{"compound": "TiV3O8", "space_group": "Immm, orthorhombic", "system": "(001) facet, 9.8 Å slab", "method": "PBE", "average nearest-neighbor distance [Å]": 1.869, "film thickness (nucleus to nucleus) [Å]": 8.951, "smallest interatomic separation [Å]": 1.764}